Simulation summary

Hf2TiCrC4 (space group C2/m) by hybrid DFT (HSE06) → magnetic moment 0.24 μB per atom
IrCo (space group R-3m), (10-11) surface, 4.5 Å film by hybrid DFT (HSE06) (remark: doubtful: the cells may be in different spin or electronic states, so their differences needn't come from the stated change) → magnetic moment 1.18 μB per atom
FeCo2Ga(110) surface (space group Fm-3m), 6.0 Å thick film by DFT (PBEsol) → magnetic moment 1.24 μB per atom
CuNb2O6, (100)-oriented slab, around 11 Å in thickness, indices relative to the ordered structure's axes, outermost O exchanged for Se by DFT (r2SCAN) → magnetic moment 0.03 μB per atom
ErS (space group Fm-3m) by hybrid DFT (HSE06) (remark: not the ground state) → magnetic moment 1.20 μB per atom
MgZr3Co2 (space group P4/mmm) by DFT (PBEsol) → magnetic moment 0.24 μB per atom
Hf2MnIr(110) surface (space group P4/mmm), 4.5 Å thick film by PBEsol+SOC → magnetic moment 0.54 μB per atom
Fe2Ir3Zn(110) surface (space group P4/mmm), 7.6 Å thick film by DFT (PBEsol) → magnetic moment 0.78 μB per atom
ReCr2O6(100) surface (space group P42/mnm), 9.0 Å thick film by DFT (r2SCAN) → magnetic moment 0.78 μB per atom
FeIr2Ni8 (space group C2/m), (110) surface, 3.4 Å film by DFT (r2SCAN) → magnetic moment 1.12 μB per atom
FeCo4Ge, (100)-oriented slab, around 15 Å in thickness, indices relative to the ordered structure's axes, outermost Co exchanged for Ni by HISS (remark: doubtful: the cells may be in different spin or electronic states, so their differences needn't come from the stated change) → magnetic moment 1.50 μB per atom
HoOH(110) surface (space group F-43m), 3.7 Å thick film by BEEF-vdW → magnetic moment 1.33 μB per atom
Fe5B2(100) surface (space group Cmmm), 7.2 Å thick film by DFT (PBEsol) → magnetic moment 1.48 μB per atom
MoCo2Pt, (100)-oriented slab, ~7 Å thick, outermost Co replaced by Rh by TM → magnetic moment 0.32 μB per atom
half-Heusler ErNiSb (space group F-43m) by HSE12 → magnetic moment 1.00 μB per atom
CrCoPt2 (space group I4/mmm), (100) surface, 5.6 Å film by DFT (r2SCAN) (remark: not the ground state) → magnetic moment 1.58 μB per atom
YLuCu4O8 (space group I-4) by BEEF-vdW → magnetic moment 0.13 μB per atom
VFePt2 (space group Pmmn), (100) surface, 4.3 Å film by DFT (r2SCAN) (remark: doubtful) → magnetic moment 0.33 μB per atom
CoPtF6(10-10) surface (space group R-3), 7.2 Å thick film by r2SCAN+rVV10 → magnetic moment 0.47 μB per atom
Ti3In2, (10-11) film, about 8 Å thick ({411} on the underlying cubic axes), with Tl for the outermost In by optB86b-vdW → magnetic moment 0.25 μB per atom
UCuGa(10-10) surface (space group P63/mmc), 7.9 Å thick film by DFT (r2SCAN) → magnetic moment 0.85 μB per atom
SrCaNi4F12 (space group C2/m) by r2SCAN+rVV10 → magnetic moment 0.44 μB per atom
RuCo4NiCu2 (space group Immm) by DFT (PBEsol) → magnetic moment 0.86 μB per atom
TiTaCo6 (space group Pmm2) by DFT (r2SCAN) (remark: doubtful) → magnetic moment 0.87 μB per atom